Computed values

r2SCAN, averaged at 300 K run on Ag3 Li9 Sb4 (space group P-43m) finished: mean hole mass = 0.29 mₑ
DFT-r2SCAN run on tetragonal double perovskite Ba2HoTaO6, (100) surface finished: surface energy = 1.3 J/m²
DFT-r2SCAN run on Ag3YCl6 (space group R-3) (remark: without LO-TO splitting) finished: top optical phonon = 264 cm⁻¹
DFT-r2SCAN run on Y5Pt3 (space group Pnma) finished: density = 8.64 g/cm³, cohesive energy = 5.75 eV/atom, states at Fermi level = 0.902 per eV per atom